With r2SCAN meta-GGA, we obtain for the neutral point defect V_Cu in IrCuAl4 (space group I422) (supercell of 24 atoms) a mean radial shift ⟨Δr⟩ of the defect's first neighbours (negative if inward) of -0.031 angstrom and a displacement d_max of the most displaced host atom of 0.048 angstrom.
Calculations on YAl4N5 (space group C2/m) with PET-OMat-S (machine-learned potential) yield a formation energy from the elements of -1.22 eV atom⁻¹.
Calculations on a neutral Sb vacancy (next to 1 Se and 5 Te) in a sheet of Bi2Sb2Se3Te3 (20-atom cell) with revTPSS (remark: doubtful) yield a work function of 5.69 eV.
Calculations on YScInN3 (space group Imm2) with PET-MAD-S 1.6 (machine-learned potential) (remark: without LO-TO splitting) yield a highest phonon wavenumber at q = 0 (without LO–TO splitting) of 537 cm-1.
Calculations on Ta6CN2 (space group P-31m) with PET-OMat-S (machine-learned potential) yield a stiffness matrix element C44 of 139.7 GPa, a VRH Poisson's ratio of 0.316, a polycrystalline longitudinal sound velocity of 5.316 km/s, a S-wave velocity of the polycrystalline material of 2.757 km/s and a θD from the mean sound velocity of 384.4 K.
With GGA-PBE, we obtain for beta-MoSi2 (11-20) (space group P6222) (film thickness 3.8 Å) a work function of 4.46 eV. Measurements on MoSi2 (I4/mmm) find a work function of 4.73 eV.
Calculations on Fe3CoNi3 (100) (space group Imm2) (film thickness 4.9 Å) with GGA-PBEsol yield a D(E) averaged from about 0.2 eV below to about 0.2 eV above EF of 1.226 states/eV per atom, a degree of spin polarisation around EF of -61.80 % and a maximum local spin moment of 2.896 μ_B.
Calculations on ordered Ga0.5Al0.5P (11-20) (space group R3m) (film thickness 7.7 Å) with GGA-PBE (remark: doubtful: it includes the strain energy of another functional's geometry) yield a surface energy per unit area of 0.83 J m-2.
With DFT-LDA, we obtain for the neutral point defect V_Na in NaGa4 (space group I4/mmm) (supercell size: 25 atoms, chemical potential limit: Ga-rich) (remark: doubtful: it includes the strain energy of another functional's geometry) an E_form of 0.70 eV.
Calculations on Ti8CN3 (space group C222) with GGA-PBEsol yield an a of 5.843 angstrom, a b of 8.794 angstrom, a lattice parameter c of 5.841 angstrom, a density of 4.835 g/cm^3, an average distance from each atom to its closest neighbor of 2.043 angstrom and a mean Ti–neighbor distance (3 nearest neighbors) of 2.062 angstrom.
Calculations on ordered Mg0.75Cd0.25O (space group P-43m) with GGA-PBEsol yield a formation energy from the elements of -2.25 eV atom⁻¹.
With SevenNet-0 (machine-learned potential), we obtain for the point defect Ga_W in WN (space group P63mc) (1 in every 18 substituted) a substitutional energy of 0.14 eV.